{"formula": "non-crystalline Ga-Zn oxide of metal composition Ga:Zn = 1:5", "case": "Zn atom (neighbours O at 1.90, 1.95 and 2.09 Å; H at 1.64 Å; nearest metal Zn at 2.92 Å; 1.64 Å from the defect) at an O vacancy holding one H (charge +1; as H on metal; the missing O was bonded to 5 Zn; nearest metals Zn at 1.9 Å, Zn at 2.3 Å, Zn at 2.3 Å, Zn at 2.4 Å and Zn at 2.7 Å)", "xc": "LAK on r2SCAN geometries", "remark": "such values missed their lab check; a learned potential made the glass", "⁶⁷Zn quadrupole coupling constant (C_Q) [MHz]": 26.6, "quadrupole asymmetry parameter η": 0.31}
{"formula": "gas-phase formation of In(SiCl3)F2 and SiCl3F from InF3 and Si2Cl6 by silylation", "xc": "ωB97M-V//ωB97X-D3(BJ)", "remark": "not checked against measurements", "singlet TS enthalpy relative to isolated reactants (T = 298 K) [kJ mol⁻¹]": 3.2}
{"formula": "the reaction CH2* → CH* + H* on Si-terminated IrSi(011) (axes b < a < c) precovered with 7.6 Si per nm²", "case": "1.57 nm² cell", "xc": "harmonic transition-state theory on r2SCAN+rVV10//rev-vdW-DF2", "remark": "the same calculation in rev-vdW-DF2 missed its lab check on clean surfaces' barriers", "log10 of the rate constant of the forward reaction in s⁻¹ at 200 °C": -0.1, "log10 of the rate constant of the forward reaction in s⁻¹ at 300 °C": 2.2, "log10 of the rate constant of the forward reaction in s⁻¹ at 400 °C": 3.9, "300 °C reverse rate constant per site at unit coverages, log10(k/s⁻¹)": -3.6}
{"formula": "amorphous In-Ga-Zn oxide (In:Ga:Zn = 1:2:1)", "case": "Ga atom (bonded to 4 O; 3.27 Å from the defect) at interstitial H (charge -1; as a hydroxyl; nearest metals Ga at 2.5 Å, In at 2.7 Å, In at 3.0 Å, Ga at 3.1 Å and Zn at 3.1 Å)", "xc": "r2SCAN", "remark": "such values missed their lab check; a learned potential made the glass; it may ionize in a larger cell; metals trap two of the electrons, and in HSE06 such forms are almost never as stable as charge +1; the sign means little, as η is near 1", "nuclear quadrupole coupling constant C_Q of ⁷¹Ga [MHz]": -10.3, "quadrupole asymmetry parameter η": 0.95}
{"formula": "beta-Ga2O3", "sg": "C2/m", "case": "Be on Ga's site next to Sn on Ga's site, charge +1, spin 1/2, on the Ga site with 4 O at a mean 1.84 Å and the Ga site with 6 O at a mean 2.00 Å, about Cs symmetry, nucleus: Ga with 6 O at 1.94 to 2.09 Å, 4.18 Å from the atom with the most spin, mean of 2 alike", "xc": "PBEsol on HSE06 geometries", "⁶⁹Ga nuclear quadrupole coupling eQV_zz/h [MHz]": 9.29, "integrated spin magnetization in the atom's Voronoi volume [electrons]": 0.000}
{"formula": "wurtzite AlN", "case": "V_N-S_N complex, charge -1, spin 1/2, about C1 symmetry, nucleus: N with 4 Al at 1.84 to 1.93 Å, 4.37 Å from the atom with the most spin", "xc": "HSE06", "principal component of A(¹⁴N) with the smallest absolute value [MHz]": 16.2, "¹⁴N principal hyperfine coupling constant (middle by magnitude) [MHz]": 16.3, "¹⁴N hyperfine A-tensor eigenvalue with the largest absolute value [MHz]": 20.9, "core spin-polarisation contribution to the ¹⁴N Fermi contact term [MHz]": -1.13}
{"formula": "erbium-doped ZrO2 in the polar Pca2_1 phase, Er on 6.25% of cation sites with compensating V_O on 1.56% of O sites", "case": "(111) film at -2% biaxial strain, one quasi-random Zr30Er2O63 cell, uniform polarization reversal through the tetragonal structure", "xc": "PBEsol", "remark": "the same calculation in r2SCAN+rVV10 missed its lab check; real films switch at far lower fields", "Ec,int from the path's maximum slope, forward direction [MV/cm]": 7.8, "intrinsic coercive field from the maximum slope of the switching path, backward [MV/cm]": 6.0}
{"formula": "substitutional Cu on W sites at the WSi2(110)/TiN(111) interface (tetragonal WSi2, N-terminated TiN)", "case": "one solute atom per 0.71 nm², matched at 4:9 surface cells, rotated by 0.2°, TiN strained by 1.2% and 0.4%", "xc": "r2SCAN", "remark": "this method missed its lab check; an idealized interface, with no sites tried inside the TiN; the fracture surfaces are metastable", "solute-induced change in the work of separation per solute atom in the Rice-Wang model, solute on the WSi2 side after fracture (negative = embrittling) [eV]": -1.45, "change in work of separation per unit area, solute on the WSi2 fracture surface [J/m^2]": -0.33}
{"formula": "SiH2I2(ads) → SiHI2(ads) + H(ads) on TaSi2(10-12) (Si termination, F precoverage 15.7 nm⁻²)", "case": "1.53 nm² cell", "xc": "harmonic transition-state theory on r2SCAN+rVV10//rev-vdW-DF2", "remark": "the same calculation in rev-vdW-DF2 missed its lab check on clean surfaces' barriers; the layer has a lower arrangement that the search missed; the surface itself rearranges; the layer rearranges into a lower form than its reference; the search may have missed a lower arrangement of the layer; may include a further rebuilding of the surface", "log10 of the reactive sticking probability at 300 °C, assuming no blocking by the layer": -10.5}
{"formula": "acid hydrolysis of the Si–O bond in the SiO2 cluster model Si(OSiH3)F2-OSiH3 by aqueous H3O⁺", "case": "1 further explicit water, etchant at 1 mol/L, associative path", "xc": "ωB97M-V/C-PCM//B3LYP-D4", "remark": "this method missed its lab check; with so few waters the barrier may be far off", "effective activation Gibbs energy at 25 °C (maximum rise above the lowest preceding minimum, reactants included) [kJ mol⁻¹]": 112.9, "log10 of the Eyring rate constant per bond (s⁻¹) at 25 °C and 1 M etchant": -7.0}
{"formula": "amorphous Ga-Zn oxide (Ga:Zn = 5:1)", "case": "O atom (bonded to 3 Ga at 1.87 to 1.94 Å), defect-free, quenched sample 8", "xc": "LAK on r2SCAN geometries", "remark": "such values missed their lab check; a learned potential made the glass", "NQCC C_Q for ¹⁷O [MHz]": 6.69}
{"formula": "scandium-doped Hf0.75Zr0.25O2 in the polar Pca2_1 phase, Sc on 12.5% of cation sites with compensating V_O on 3.12% of O sites", "case": "stress-free, one quasi-random Hf21Zr7Sc4O62 cell, single domain, axis 1 the long one and 3 along the polarization as counted from fluorite", "xc": "r2SCAN+rVV10", "remark": "not checked against measurements", "second-order elastic constant C44 [GPa]": 71, "second-order elastic constant C55 [GPa]": 62, "second-order elastic constant C66 [GPa]": 95}